* olivine-type LiScGeO4: r²SCAN formation energy -2.69 eV/atom
* Zn2GaTaN4 (No. 31): r²SCAN formation energy -0.68 eV/atom
* YVO3 (No. 15): r2SCAN+U formation energy -3.24 eV/atom
* PuOCl (No. 129): r²SCAN formation energy -3.13 eV/atom; vs experiment: formation enthalpy = -219.7 kcal/mol, or -3.176 eV/atom (298 K)